{"formula": "monoclinic HfO2", "case": "silicon–vacancy defect pair (Si_Hf–V_Hf), charge -3, spin 1/2, about C1 symmetry, nucleus: Hf with 7 O at 2.04 to 2.24 Å, 2.21 Å from the atom with the most spin", "xc": "PBEsol on HSE06 geometries", "N↑ − N↓ in the atom's Voronoi cell [electrons]": -0.009}
{"formula": "Si", "case": "boron–silicon defect pair (B_Si–Si_i), charge 0, spin 1/2, about Cs symmetry, nucleus: Si with 4 Si at 2.32 to 2.35 Å, 6.67 Å from the atom with the most spin", "xc": "HSE06", "remark": "this charge is never the stable one", "N↑ − N↓ in the atom's Voronoi cell [electrons]": 0.021, "atomic s spin population ρs (PAW sphere) [electrons]": 0.002, "net p-electron spin within the atom's projector augmented-wave sphere [electrons]": 0.004, "d-orbital spin population in the atom's PAW sphere [electrons]": 0.002}
{"formula": "4H-CSi", "sg": "No. 186", "case": "boron–vacancy defect pair (B_C–V_C), 4H polytype, charge 0, spin 1/2, on the quasi-cubic site of C and the quasi-cubic site of C, about C1 symmetry, nucleus: C with 4 Si at 1.87 to 1.88 Å, 4.87 Å from the atom with the most spin", "xc": "r2SCAN on HSE06 geometries", "N↑ − N↓ in the atom's Voronoi cell [electrons]": 0.037}
{"formula": "zinc-blende GaP", "sg": "F-43m", "case": "O on P's site, charge 0, spin 1/2, about C3v symmetry, nucleus: Ga with 1 O at 2.00 Å and 3 P at 2.36 to 2.40 Å, 3.74 Å from the atom with the most spin, mean of 3 alike", "xc": "r2SCAN on HSE06 geometries", "N↑ − N↓ in the atom's Voronoi cell [electrons]": 0.028}
{"formula": "quartz (O2Si)", "sg": "No. 154", "case": "silicon-site copper (Cu_Si), charge 0, spin 3/2, about C2 symmetry, nucleus: Cu with 4 O at 1.78 to 1.79 Å, part of the defect and with the most spin", "xc": "r2SCAN on HSE06 geometries", "N↑ − N↓ in the atom's Voronoi cell [electrons]": 1.151}
{"formula": "zinc-blende GeSi", "case": "germanium vacancy (V_Ge), an ordered alloy, charge -3, spin 1/2, about C2v symmetry, nucleus: Si with 4 Ge at 2.40 to 2.43 Å, 4.32 Å from the atom with the most spin, mean of 4 alike", "xc": "HSE06", "remark": "a lower, rearranged state exists; the state is in doubt", "N↑ − N↓ in the atom's Voronoi cell [electrons]": 0.017, "atomic s spin population ρs (PAW sphere) [electrons]": 0.002, "net p-electron spin within the atom's projector augmented-wave sphere [electrons]": 0.006}
{"formula": "β-N4Si3", "case": "silicon-site yttrium (Y_Si), charge +1, spin 1, about Cs symmetry, nucleus: Si with 4 N at 1.73 to 1.75 Å, 3.32 Å from the atom with the most spin, mean of 2 alike", "xc": "PBEsol on HSE06 geometries", "N↑ − N↓ in the atom's Voronoi cell [electrons]": 0.002}